HSE06 hybrid DFT predicts that Al₄CrHf in Pmma has a density of states within about 0.4 eV of the Fermi level of 0.339 states/eV per atom, a spin polarisation near the Fermi level of -27.71 % and a largest spin moment on one atom of 2.534 μB. GGA-PBEsol predicts that a neutral Ba vacancy in BaY3Ru in P63/mmc (30-atom cell) has a density of states within about 0.4 eV of the Fermi level of 0.964 states/eV per atom. HSE06 hybrid DFT predicts that MgFeBi2O6 in R3 has a density of states within about 0.4 eV of the Fermi level of 0.204 states/eV per atom, a spin polarisation near the Fermi level of 98.65 % and a largest spin moment on one atom of 3.668 μB. MVS gives AuInPtY in F4̄3m a density of states within about 0.4 eV of the Fermi level of 0.459 states/eV per atom. GGA-PBEsol predicts that a Br(B) center in AlB2-type zirconium diboride in P6/mmm (1 in 16) has a density of states within about 0.4 eV of the Fermi level of 0.297 states/eV per atom. r2SCAN meta-GGA gives CaPd₄Sb₃Sr₂ in C222 a density of states within about 0.4 eV of the Fermi level of 0.428 states/eV per atom. GGA-PBEsol gives FeGaSnZr₆ in P6̄ (remark: doubtful: the average over energy may be far from the value at the Fermi level itself, and can even change the other way) a density of states within about 0.4 eV of the Fermi level of 1.023 states/eV per atom. GGA-PBEsol gives an Y(Sb) center in rhombohedral antimony in R3̄m (3.12% Y) a density of states within about 0.4 eV of the Fermi level of 0.275 states/eV per atom. GGA-PBEsol gives HfInTi₂ in P4/mmm a density of states within about 0.4 eV of the Fermi level of 1.153 states/eV per atom. r2SCAN meta-GGA gives ordered Zr₀.₂₅Ti₀.₇₅Ni₂ in Immm a density of states within about 0.4 eV of the Fermi level of 0.861 states/eV per atom. GGA-PBEsol gives an Ag(Rh) center (next to 6 Al and 3 U) in AlRhU in P6̄2m (1 in 9) a density of states within about 0.4 eV of the Fermi level of 1.731 states/eV per atom, a spin polarisation near the Fermi level of 55.07 %, a net spin moment of the cell of 16.43 μB and a largest spin moment on one atom of 1.690 μB. HSE06 hybrid DFT predicts that L12 Rh₃Zr in Pm3̄m has a density of states within about 0.4 eV of the Fermi level of 0.593 states/eV per atom. HSE06 hybrid DFT gives a Bi(Mo) center in C₄MoNTi₄ in R3̄m (1 in 4) a density of states within about 0.4 eV of the Fermi level of 0.255 states/eV per atom. vdW-DF2 predicts that a Cu(Pd) center (next to 8 Pd and 4 Sc) in HfPd₆Sc in P4/mmm (1 in 24) (remark: doubtful) has a density of states within about 0.4 eV of the Fermi level of 0.171 states/eV per atom. TM gives CoSn2 in I4/mcm a density of states within about 0.4 eV of the Fermi level of 0.526 states/eV per atom. HSE12 gives NbSe₂Te₂Zr in P2/m a density of states within about 0.4 eV of the Fermi level of 0.381 states/eV per atom.